Relaxed structures from a DFT study of the reaction GaCl(g) → GaCl* (adsorption of a growth species) on clean GaAs(110)

They can include metastable forms and reference structures, such as a clean host or a free molecule. Learned potentials proposed many of the starting structures, and made any amorphous part.

A slab (As30ClGa31H12), relaxed in r2SCAN+rVV10 with the first 24 atoms held:
74
Lattice="11.9806 0 0 0 11.2954 0 0 0 25" pbc="T T F"
H 0 0.529 6.033
H 3.994 0.529 6.033
H 7.987 0.529 6.033
H 1.997 3.73 6
H 5.99 3.73 6
H 9.984 3.73 6
H 0 6.176 6.033
H 3.994 6.176 6.033
H 7.987 6.176 6.033
H 1.997 9.378 6
H 5.99 9.378 6
H 9.984 9.378 6
As 0 1.412 7.282
As 3.994 1.412 7.282
As 7.987 1.412 7.282
Ga 1.997 2.824 7.282
Ga 5.99 2.824 7.282
Ga 9.984 2.824 7.282
As 0 7.06 7.282
As 3.994 7.06 7.282
As 7.987 7.06 7.282
Ga 1.997 8.472 7.282
Ga 5.99 8.472 7.282
Ga 9.984 8.472 7.282
Ga -0.001 5.568 9.237
Ga 3.993 5.566 9.23
Ga 7.989 5.578 9.248
Ga 4.003 11.22 9.244
Ga 7.988 11.227 9.247
Ga 11.969 11.22 9.245
As 1.996 4.155 9.28
As 5.996 4.156 9.301
As 9.979 4.155 9.301
As 1.995 9.822 9.284
As 5.997 9.81 9.295
As 9.978 9.808 9.295
Ga 1.992 2.694 11.215
As 0 6.985 11.247
As 3.995 6.996 11.228
As 4.002 1.298 11.274
As 7.984 1.282 11.297
As 11.966 1.299 11.276
Ga 5.996 2.722 11.267
Ga 9.975 2.724 11.272
As 7.994 6.98 11.277
Ga 1.992 8.415 11.258
Ga 5.996 8.401 11.274
Ga 9.992 8.41 11.283
As 1.988 4.121 13.148
Ga 3.951 5.546 13.2
As 5.983 4.165 13.255
As 9.991 4.168 13.258
Ga 0.031 5.565 13.257
Ga 7.986 5.569 13.307
As 5.952 9.793 13.311
As 10.023 9.816 13.313
As 1.993 9.879 13.253
Ga 0.015 0.04 13.422
Ga 3.989 0.014 13.404
Ga 7.987 11.201 13.384
Ga 9.963 7.944 14.848
Ga 1.93 8.039 14.775
Ga 5.998 2.342 14.851
Ga 10.014 2.355 14.864
Ga 6.025 7.93 14.863
Ga 2.042 2.74 15.153
As 3.894 6.765 15.368
As 3.977 1.239 15.528
As 8.005 1.164 15.502
As 0.033 6.743 15.451
As 7.991 6.71 15.521
As 0.069 1.281 15.552
Ga 2.38 4.824 16.606
Cl 2.352 5.538 18.644

A slab (As30ClGa31H12), relaxed in r2SCAN+rVV10 with the first 24 atoms held:
74
Lattice="11.9806 0 0 0 11.2954 0 0 0 25" pbc="T T F"
H 0 0.529 6.033
H 3.994 0.529 6.033
H 7.987 0.529 6.033
H 1.997 3.73 6
H 5.99 3.73 6
H 9.984 3.73 6
H 0 6.176 6.033
H 3.994 6.176 6.033
H 7.987 6.176 6.033
H 1.997 9.378 6
H 5.99 9.378 6
H 9.984 9.378 6
As 0 1.412 7.282
As 3.994 1.412 7.282
As 7.987 1.412 7.282
Ga 1.997 2.824 7.282
Ga 5.99 2.824 7.282
Ga 9.984 2.824 7.282
As 0 7.06 7.282
As 3.994 7.06 7.282
As 7.987 7.06 7.282
Ga 1.997 8.472 7.282
Ga 5.99 8.472 7.282
Ga 9.984 8.472 7.282
Ga 0.001 5.567 9.233
Ga 3.994 5.58 9.249
Ga 7.986 5.567 9.235
Ga 0.011 11.219 9.244
Ga 3.994 11.227 9.248
Ga 7.975 11.219 9.243
As 2.003 4.156 9.301
As 5.985 4.155 9.301
As 9.984 4.155 9.279
As 2.004 9.809 9.296
As 5.983 9.808 9.296
As 9.984 9.823 9.283
Ga 9.982 2.689 11.208
As 0.001 6.993 11.234
As 7.987 6.991 11.239
As 0.014 1.298 11.274
As 3.993 1.279 11.301
As 7.972 1.298 11.274
Ga 2.005 2.723 11.269
Ga 5.981 2.723 11.27
As 3.996 6.982 11.277
Ga 1.997 8.406 11.28
Ga 5.994 8.408 11.282
Ga 9.983 8.418 11.256
As 9.982 4.119 13.137
Ga 8.025 5.557 13.231
Ga 11.941 5.552 13.218
As 9.983 9.888 13.247
As 1.99 4.167 13.254
As 5.998 4.168 13.255
Ga 3.993 5.568 13.305
As 1.956 9.798 13.32
As 6.032 9.803 13.321
Ga 7.996 0.035 13.417
Ga 11.973 0.029 13.413
Ga 3.993 11.197 13.39
Ga 9.969 8.049 14.764
Ga 1.991 2.351 14.857
Ga 6.005 2.353 14.859
Ga 2.022 7.925 14.864
Ga 5.973 7.928 14.86
Ga 9.994 2.751 15.149
As 8.064 6.743 15.421
As 11.891 6.749 15.399
As 3.997 1.167 15.503
As 8.038 1.274 15.543
As 11.942 1.264 15.539
As 3.996 6.702 15.522
Ga 10.073 4.87 16.594
Cl 10.059 5.605 18.626
